DFT results

Within RPBE+D3, the hexagonal GaN(10-10) surface (t_film = 11.2 Å) (remark: doubtful: it includes the strain energy of another functional's geometry) is found to have a γ_surf of 1.77 J/m².
the YSc₂N₃(010) surface [Immm, no. 71] (t_film = 7.0 Å) was studied in revPBE, where its CBM depth below vacuum equals 2.67 eV.
A sheet of IrRhAs2I2 was studied in DFT-PBEsol (remark: doubtful), where its electron work function equals 4.59 eV.
A cadmium-on-gallium substitution in ordered In₀.₅Ga₀.₅P₀.₅Sb₀.₅ [R3m, no. 160] (x_Cd = 25%) was studied in PBEsol+D3(BJ), where its density of states N(E) averaged over approximately EF ± 0.4 eV equals 0.165 states/eV per atom.
GeSb₂SeTe₃ [R3m, no. 160] was studied in rVV10, where its average volume per atom equals 31.2 Å³ per atom.
Th2Al [I4/mcm] was studied in PET-MAD-S 1.6 (machine-learned potential), where its bulk modulus B equals 56 GPa.
A calcium-on-sodium substitution in NaMo₃Se₃ [P6₃/m, no. 176] (1 in every 4 substituted) was studied in DFT-r2SCAN, where its energy of substitution equals -0.77 eV.
Within WC, Hf₂Zr₂CN₃ [Cmmm, no. 65] is found to have a density of states N(E) averaged over approximately EF ± 0.4 eV of 0.280 states/eV per atom.
A sheet of SnPb3O4 [I4mm] (2 layers) was studied in r2SCAN+rVV10 (remark: doubtful), where its CBM depth below vacuum equals 1.85 eV.
Within MACE-MPA-0 (machine-learned potential), ThCoGa₄ [Cmcm, no. 63] is found to have a formation enthalpy of -0.51 eV per atom.
Within TPSS, a two-dimensional structure of BiSbSe₂Te [R3m, no. 160] (1 layer thick) is found to have a CBM depth below vacuum of 4.66 eV.
A (101) film of Hf2Si (about 10 Å thick) was studied in DFT (LDA), where its calculated energy band gap equals 0.00 eV.
Within DFT-PBE, a (110)-cut slab of CeS (~10 Å thick) is found to have a calculated energy band gap of 0.00 eV.
the Ge₄SiC₃(11-20) surface [P3m1, no. 156] (t_film = 8.4 Å) was studied in PW91, where its electron work function equals 4.49 eV.
A two-dimensional structure of beta-GaS [P6₃/mmc, no. 194] (1 layer thick) was studied in r2SCAN+rVV10, where its hole effective mass (harmonic mean over directions) equals 3.256 m₀.
A copper-on-nickel substitution (next to 4 Fe, 2 Ni, 3 Pd and 3 Pt) in Fe₃Pt₂Pd₃Ni₄ [P2/m, no. 10] (x_Cu = 12.5%) was studied in DFT-PBEsol, where its length of lattice vector a equals 5.255 Å, its unit-cell edge length b equals 3.680 Å, its lattice parameter c equals 8.271 Å, its avg. dopant–NN distance (12 neighbors) equals 2.620 Å and its relative change in volume per atom equals 0.227 %.
Within PBEsol+D3(BJ), ordered AsSbSe₀.₅Te₂.₅ [Cm, no. 8] is found to have a calculated largest energy gap near the Fermi level of 0.316 eV and a calculated occupied-unoccupied gap of 0.316 eV.
Within DFT-PBE, Ga₄As₃N [P-43m, no. 215] is found to have an average volume per atom of 20.2 Å³ per atom.
TiTaNi₂Al₄ [Pmm2, no. 25] was studied in RPBE, where its density of states N(E) averaged over approximately EF ± 0.4 eV equals 0.786 states/eV per atom.
Within PW91, C substituting for N in MoN [P63/mmc] (1 in 16) is found to have a density of states N(E) averaged over approximately EF ± 0.4 eV of 0.407 states/eV per atom.
A two-dimensional structure of ordered W₀.₅Mo₀.₅Te₀.₅Se₁.₅ was studied in HSE06@PBE, where its calculated energy band gap equals 1.88 eV.
Within vdW-DF-cx, a phosphorus-on-selenium substitution in ordered W₀.₂₅Mo₀.₇₅Se₀.₅Te₁.₅ [P-6m2, no. 187] (1 in every 6 substituted) (remark: doubtful: it includes the strain energy of another functional's geometry) is found to have an energy of substitution of 0.91 eV.
MgSnZn₄O₆ [Cm, no. 8] was studied in DFT (LDA), where its hole effective mass (harmonic mean over directions) equals 2.282 m₀, its G_Hill equals 21.64 GPa, its aggregate Young's modulus Y (VRH) equals 61.48 GPa and its highest Γ-point phonon frequency of the simulation cell equals 636.1 cm⁻¹.
Sn₂PbCdSeTe₃ [Pmmm, no. 47] was studied in PW91, where its density of states N(E) averaged over approximately EF ± 0.4 eV equals 0.137 states/eV per atom.